First-principles data

MACE-MPA-0 (machine-learned potential) predicts that PtAu₂Al (I4̄m2, no. 119) (remark: doubtful: the cell is unstable against strain in DFT) has an elastic stiffness coefficient c11 of -6.35 GPa, an elastic stiffness coefficient c12 of 341.8 GPa, an elastic stiffness coefficient c13 of 142.4 GPa, an elastic stiffness coefficient c33 of 189.6 GPa and an elastic stiffness coefficient c44 of 25.91 GPa.

DFT-HSE06 gives BaPtAuGe₂ (I4̄m2, no. 119) a calculated energy band gap of 0.00 eV.

BEEF-vdW predicts that Sc₄Al₃N₇ (R3m, no. 160) has a formation enthalpy of -1.52 eV per atom.

Experimentally, unstrained SrRuO3 (perovskite, Pnma) has an ordered moment of 1.4 μB (for Ru, neutron diffraction). DFT (LDA) gives SrRuO3 (I4/mcm) (-0.5% biaxial strain in the (110) plane) a DOS near E_F (about ±0.2 eV) of 0.699 states/eV per atom, a spin polarisation of the electronic states near the Fermi level of -9.81 % and a max. atomic spin moment m_s of 0.874 μB.

DFT (LDA) gives NbWMo₄ (Cmmm, no. 65) a DOS near E_F (about ±0.2 eV) of 0.513 states/eV per atom.

DFT (LDA) predicts that HfTi2O6 (Cm) (remark: doubtful: it includes the strain energy of another functional's geometry) has a formation enthalpy of -3.51 eV per atom.

r²SCANh gives Ga3As2Sb (P3m1) a calculated smallest valence-to-conduction band gap at the same k-point of 0.384 eV.

r²SCAN+D3(BJ) predicts that Al₂GaAs₃ (R3, no. 146) has a low-frequency dielectric constant of 10.9.

DFT-PBEsol gives LuSc₂AlO₆ (R3, no. 146) an elastic stiffness coefficient c33 of 263.8 GPa, an elastic stiffness coefficient c44 of 88.87 GPa, a highest Γ-point phonon frequency of the simulation cell of 646.6 cm-1, a mixing enthalpy with respect to R3 LuSc₃O₆ and R3 LuAl₃O₆ of 36.12 meV atom⁻¹, a Poisson's ratio (Hill) of 0.304 and a v_L (polycrystal) of 7.254 km/s.

r²SCAN+rVV10 predicts that SnPtS₂Se₂ (C2/m, no. 12) has a calculated smallest valence-to-conduction band gap at the same k-point of 1.185 eV.

HSE12 predicts that Mg2Zn2HfSnO8 (C2/m) has a calculated energy band gap of 4.93 eV.

PET-OMat-S (machine-learned potential) gives Pb7SnS8 (Fm-3m) (remark: without LO-TO splitting) an ω_max(Γ) of 230 cm-1.

DFT-PBEsol gives HfNiSi₄ (C2/m, no. 12) a DOS near E_F (about ±0.4 eV) of 0.356 states/eV per atom and a highest Γ-point phonon frequency of the simulation cell of 443.7 cm-1.

DFT (LDA) predicts that half-Heusler TaIrGe has a hole effective mass m_h* harmonically averaged over directions of 0.663 mₑ.

OFR2 predicts that A15 V3Au (Pm-3n) (+2.4% biaxial strain in the (001) plane, other dimensions held) has an E_strain of 22.94 meV atom⁻¹ and an average in-plane normal stress (+ tensile, − compressive) of 10.83 GPa.

rev-vdW-DF2 predicts that NaTlS (P4/nmm, no. 129) (at the lattice parameters of AgTlS) has a calculated energy band gap of 1.30 eV.

PET-MAD-S 1.6 (machine-learned potential) predicts that Mg₃CuAl₃Ge₂ (P6̄2m, no. 189) has a lowest zone-center optical phonon frequency (negative if imaginary) of 106.8 cm-1.

DFT-HSE06 predicts that WIr₃ (Pm3̄m, no. 221) has a DOS near E_F (about ±0.2 eV) of 0.525 states/eV per atom and a Fermi velocity averaged over the Fermi surface of 5.512 10⁵ m/s.

DFT-PBEsol gives Ti₂RhPtPb₂ (P6̄m2, no. 187) (at the lattice parameters of Ti₂RhPtAl₂) a DOS near E_F (about ±0.2 eV) of 0.643 states/eV per atom.

PET-OMat-S (machine-learned potential) predicts that YScAu₂Ge₂ (P3m1, no. 156) (+1.6% isotropic strain within the (0001) plane) has a lowest zone-center optical phonon frequency (negative if imaginary) of 63.46 cm-1.

DFT (LDA) gives TlMgInI₂Br₄ (C2, no. 5) a hole effective mass m_h* harmonically averaged over directions of 0.766 mₑ.

DFT-HSE06 gives Cu2ScAlSe4 (I-42m) (+1.5% biaxial strain in the (001) plane, other dimensions held) a calculated smallest valence-to-conduction band gap at the same k-point of 2.384 eV, an E_strain of 4.554 meV atom⁻¹ and an average in-plane normal stress (+ tensile, − compressive) of 2.030 GPa.

DFT-HSE06 gives YSc2InN4 (Cmmm) (+1% biaxial strain in the (001) plane) a cell volume per atom of 12.7 Å³ per atom.

DFT (LDA) predicts that ZrSe₂ (R3̄m, no. 166) has a cell volume per atom of 24.7 Å³ per atom.

DFT-PBEsol predicts that ordered In₀.₂₅Al₀.₇₅P₀.₂₅Sb₀.₇₅ (R3m, no. 160) (remark: doubtful: the gap is so narrow that the bands may be inverted) has a hole effective mass m_h* harmonically averaged over directions of 0.145 mₑ.

DFT-r2SCAN predicts that cubic MgO₂ (-0.5% isotropic strain within the (001) plane) has a cell volume per atom of 9.3 Å³ per atom.

PET-OMat-S (machine-learned potential) gives PdNiGa2 (P4/mmm) a cell volume per atom of 13.8 Å³ per atom.

DFT-HSE06 predicts that RaSnF₆ (R3̄, no. 148) (at a pressure of 6 GPa) has a calculated smallest valence-to-conduction band gap at the same k-point of 7.861 eV.

DFT-PBEsol gives Bi₃FeO (Pm3̄m, no. 221) (at the lattice parameters of Bi₃GaO) a DOS near E_F (about ±0.2 eV) of 1.300 states/eV per atom, a spin polarisation of the electronic states near the Fermi level of -46.38 % and a max. atomic spin moment m_s of 3.188 μB.

In experiments on AlPO4 (phase not stated), the optical gap is 8.1 eV. DFT-PBEsol predicts that alpha-cristobalite AlPO₄ has a calculated energy band gap of 5.54 eV.

DFT-PBEsol predicts that NaMgVO₄ (Cmcm, no. 63) (remark: doubtful) has an electron effective mass m* of 5.32 mₑ.

DFT-HSE06 gives Sc₂GeSe (R3̄m, no. 166) (remark: doubtful: it includes the strain energy of another functional's geometry) a formation enthalpy of -1.41 eV per atom.